Computed values

Crystal & Symmetry & Method & Result \\
\hline
Rb$_{5}$Pu$_{3}$O$_{12}$ & P-62m & r2SCAN+U & electrons per atom (filled shells, Rb 4p) 5.9; band centre from the Fermi level (filled shells, Rb 4p) -10.33 eV; electrons per atom (filled shells, Pu 6d) 1.6; band centre from the Fermi level (filled shells, Pu 6d) -4.23 eV; electrons per atom (filled shells, Pu 5f) 4.7; band centre from the Fermi level (filled shells, Pu 5f) -2.84 eV \\
BiMgGaS$_{4}$ & Imma & DFT (r2SCAN) & electrons per atom (filled shells, Bi 6s) 2.0; band centre from the valence band top (filled shells, Bi 6s) -10.04 eV; electrons per atom (filled shells, Bi 6p) 2.2; electrons per atom (filled shells, Ga 4s) 1.0; band centre from the valence band top (filled shells, Ga 4s) -8.24 eV; electrons per atom (filled shells, Ga 4p) 1.6 \\
Sr2YCu2NiO7 & Ima2 & r2SCAN+U & electrons per atom (filled shells, Y 4d) 1.2; band centre from the valence band top (filled shells, Y 4d) -3.39 eV; electrons per atom (filled shells, Cu 3d) 9.2; band centre from the valence band top (filled shells, Cu 3d) -3.79 eV; electrons per atom (filled shells, Ni 3d) 7.9; band centre from the valence band top (filled shells, Ni 3d) -4.18 eV \\
Li$_{2}$BeGeO$_{4}$ & I-4 & DFT (r2SCAN) & electrons per atom (filled shells, Ge 4s) 0.6; band centre from the valence band top (filled shells, Ge 4s) -6.33 eV; electrons per atom (filled shells, Ge 4p) 1.0; band centre from the valence band top (filled shells, Ge 4p) -3.44 eV; electrons per atom (filled shells, O 2p) 5.1; band centre from the valence band top (filled shells, O 2p) -1.75 eV \\
Ba2Pd5Ge4 & Fmmm & DFT (r2SCAN) & electrons per atom (filled shells, Ba 5p) 6.0; band centre from the Fermi level (filled shells, Ba 5p) -13.86 eV; electrons per atom (filled shells, Pd 4d) 9.3; band centre from the Fermi level (filled shells, Pd 4d) -3.43 eV; electrons per atom (filled shells, Ge 4s) 1.5; band centre from the Fermi level (filled shells, Ge 4s) -8.91 eV \\
Ti$_{2}$RuB$_{2}$ & P4/mbm & DFT (r2SCAN) & electrons per atom (filled shells, Ti 3d) 2.8; band centre from the Fermi level (filled shells, Ti 3d) -2.66 eV; electrons per atom (filled shells, Ru 4d) 7.2; band centre from the Fermi level (filled shells, Ru 4d) -3.27 eV; electrons per atom (filled shells, B 2p) 2.7; band centre from the Fermi level (filled shells, B 2p) -3.55 eV \\
Cr$_{2}$SnV$_{3}$(PO$_{4}$)$_{6}$ & P1 & r2SCAN+U & electrons per atom (filled shells, V 3d) 3.0; band centre from the Fermi level (filled shells, V 3d) -2.92 eV; electrons per atom (filled shells, P 3p) 1.0; band centre from the Fermi level (filled shells, P 3p) -7.40 eV; electrons per atom (filled shells, O 2p) 5.0; band centre from the Fermi level (filled shells, O 2p) -5.19 eV \\
C$_{12}$H$_{6}$O$_{2}$Br$_{4}$ & C2 & r2SCAN+rVV10 & electrons per atom (filled shells, Br 4p) 5.0; band centre from the valence band top (filled shells, Br 4p) -3.05 eV \\
LaSiO3F & P-62c & DFT (r2SCAN) & electrons per atom (filled shells, La 5d) 1.0; band centre from the valence band top (filled shells, La 5d) -3.13 eV; electrons per atom (filled shells, La 4f) 0.2; band centre from the valence band top (filled shells, La 4f) -2.22 eV; electrons per atom (filled shells, Si 3p) 0.9; band centre from the valence band top (filled shells, Si 3p) -4.18 eV \\
MnAu7 & I4/mmm & DFT (r2SCAN) & electrons per atom (filled shells, Mn 3d) 5.4; band centre from the Fermi level (filled shells, Mn 3d) -3.68 eV; electrons per atom (filled shells, Au 5d) 9.8; band centre from the Fermi level (filled shells, Au 5d) -4.51 eV \\
ordered Hf$_{0.75}$Ti$_{0.25}$Ru & Pmmm & DFT (r2SCAN) & electrons per atom (filled shells, Hf 5d) 2.9; band centre from the Fermi level (filled shells, Hf 5d) -3.14 eV; electrons per atom (filled shells, Ti 3d) 2.7; band centre from the Fermi level (filled shells, Ti 3d) -2.62 eV; electrons per atom (filled shells, Ru 4d) 7.4; band centre from the Fermi level (filled shells, Ru 4d) -2.93 eV \\
NiTiMoO$_{6}$ & P4$_{2}$nm & r2SCAN+U & electrons per atom (filled shells, O 2p) 4.9; band centre from the valence band top (filled shells, O 2p) -2.94 eV \\